Calculated properties

PdTa (P4/nmm), Mo_Ta, 1-in-16 replacement; DFT-r2SCAN; electronic density of states near the Fermi level (within about 0.4 eV): 0.619 states/eV per atom
AuK5Cl4(110) slab (C2/m), 12.6-Å-thick slab; DFT-HSE06; surface energy: 0.3 J m-2